Calculations on YHfN2 (R-3m) with DFT (PBEsol) yield a surface energy of the lowest termination of the easiest face of 1.44 J/m² and a work function of the lowest termination of the easiest face of 1.98 eV.
With r2SCAN meta-GGA, we obtain for wurtzite zinc(II) sulfide a binding energy of a hydrogen-like donor of 41.6 meV, an orbital radius of a hydrogen-like donor of 20.5 Å and a static permittivity that screens a point charge of 8.4.